When Zr2TiVN4 (space group R3m, rhombohedral) is calculated with DFT (PBEsol), the density of states within about 0.2 eV of the Fermi level is 0.466 states/eV per atom, the shear modulus (Hill average) is 167.6 GPa, the Young's modulus (Hill average) is 420.4 GPa, the elastic constant C11 is 484.8 GPa, the elastic constant C12 is 157.7 GPa and the elastic constant C13 is 203.7 GPa.

When V(In)[0] (site 1 of 2) in CdIn2SeTe3 (space group P1, triclinic) (35-atom cell) is calculated with DFT (PBEsol), the calculated gap between filled and empty levels is 0.000 eV.

When MnPbTeO6(11-20) surface (space group P312, trigonal) (10.2 Å film) is calculated with HSE06 hybrid DFT (remark: not the ground state), the electron affinity is 4.92 eV.

We ran r2SCAN meta-GGA on the (11-20) surface of Ti4AlC2S (space group P-6m2) (4.7 Å film) and found that its surface energy is 2.45 J/m².

When V(S)[0] in HgAl2S4 (space group I-4, tetragonal) (35-atom cell, from the pure elements) is calculated with HSE06 hybrid DFT (remark: doubtful: it includes the strain energy of another functional's geometry), the defect formation energy is 2.67 eV.

When I(Cl) in LuWO4Cl (space group P-1, triclinic) (1 in 4) is calculated with HISS, the calculated widest gap near the Fermi level is 4.045 eV and the calculated gap between filled and empty levels is 4.045 eV.

When Sc substituting for Cu in CuC2N3 (space group Cmcm) (1 in 6) is calculated with HSE06+D3(BJ), the calculated widest gap near the Fermi level is 2.328 eV.

When Bi(Zr) (site 3 of 7) in Zr7TaC4N4 (space group Pm, monoclinic) (1 in 21) is calculated with r2SCAN meta-GGA, the lattice constant a is 7.833 Å, the lattice constant b is 3.230 Å, the lattice constant c is 7.909 Å, the mean distance from the doped site to its 6 nearest neighbours is 2.511 Å and the change in volume per atom is 1.543 %.